First-principles data

According to PBEsol, a neutral Fe vacancy in TaFe2 [Fd-3m] (24-atom cell) has a density of states within about 0.4 eV of the Fermi energy of 1.216 states/eV per atom, a degree of spin polarisation around EF of -6.09 % and a max. atomic spin moment ms of 1.363 Bohr magnetons.
At the PBEsol+D3(BJ) level, a neutral Te antisite on the Hg site in ordered Cd₀.₅Hg₀.₅Se₀.₅Te₀.₅ [Pmm2, #25] (simulation box of 32 atoms) (remark: doubtful: the moment doesn't fit the electron count, so bands are partly filled on this k-mesh) shows a total magnetic moment per cell of 1.899 Bohr magnetons and a max. atomic spin moment ms of 0.510 Bohr magnetons.